First-principles data

Ni2CoPtGe4 (space group Pm) was studied in DFT-LDA (remark: doubtful: it includes the strain energy of another functional's geometry), where its ΔE_mix vs. Pm PtNi3Ge4 and Pm PtCo3Ge4 equals -17.38 meV/atom.